Computed values

Calculations on MgHfS3O12 (R3c) with HSE yield a calculated band gap of 6.7 eV.
With r²SCAN, we obtain for Al3PtLa3Ge2 (P-62m) a calculated band gap with spin-orbit coupling of 0.00 eV.